Calculated properties

ordered Sn₀.₄Ge₀.₆Se₀.₂Te₀.₈ [#160], -2.4% biaxial strain in the (11-20) plane / rev-vdW-DF2 / computed band-gap energy 0.21 eV